DFT results

IrGeP (Pmn2₁); r2SCAN meta-GGA; root-mean-square displacement of Ir along one axis at 0 K: 0.026 angstrom; root-mean-square displacement of Ge along one axis at 0 K: 0.036 angstrom; root-mean-square displacement of P along one axis at 0 K: 0.041 angstrom